Calculated properties

gaseous SiF3(OSiMe3)⁺, doublet, cation of: trifluoro(trimethylsiloxy)silane / ωB97X-D3(BJ) / Hirshfeld spin population on the trimethylsiloxo ligand 1